First-principles data

At the AM05 level, the (110) surface plane of CuTiHf (I4mm, tetragonal) (slab thickness = 6.4 Å) shows a DOS within ~0.2 eV of E_F of 1.485 states/eV per atom.